DFT results

| Crystal | Symmetry | Method | V/N [Å³/atom] |
|---|---|---|---|
| SnPd2Na2 | P-3m1 | r²SCAN | 21.7 |